First-principles data

We ran r²SCAN on rutile-type zirconium oxide and found that its energy liberated by reaction with solid H2O is 0.00 eV per molecule.

We ran r²SCAN on aluminum orthovanadate in No. 63 (remark: the crystal is unstable) and found that its energy liberated by reaction with solid H2O is 0.22 eV per molecule.